Calculated properties

Formula & Case & Functional & Remark & Core-level Ru 3d5/2 binding-energy shift (relative to Ru bonded to 10 C in gaseous Ru(C6H6)(chd), after adding the adsorbate-free surface's work function) [eV] \\
\hline
bare RuAl(110) & Ru atom (in C12H13Ru; bonded to 7 C, and to 2 Al and Ru of the surface) of reacted (benzene)(1,3-cyclohexadiene)ruthenium (split into C12H13Ru (on Al and Ru) and H (on Ru)), coverage 1.00 per nm² & PBEsol ΔSCF on r2SCAN+rVV10 geometries & not checked against measurements; other products may be lower; less sure for a transition metal in a compound & -0.75 \\